formula; symmetry; theory; result
CdLi₈Tl₃; #8; r2SCAN; "absorption of a small sphere in water (400 to 700 nm) 25 μm²/μm³; absorption of a small sphere in water (700 to 1350 nm) 5.7 μm²/μm³"
InLaMnS₃; #11; r2SCAN; Curie Weiss temperature -990 K